[optB88-vdW] GaInScN₃ [#44], -1.2% (001) biaxial strain: average volume per atom = 14.1 Å³/atom
[GFN1-xTB (tight binding)] SnSi₅ [#119]: average volume per atom = 23.4 Å³/atom